DFT results

With r2SCAN+rVV10, we obtain for Hf(NEtMe)4 adsorbed on α-cristobalite SiO2(101) with 4.9 single silanols per nm² (adsorbed as the whole molecule, 0.61 per square nanometre) (remark: this method missed its lab check; at best metastable, as a reacted form is lower in r2SCAN+rVV10) an E_ads (negative for stable adsorption) of -1.11 eV.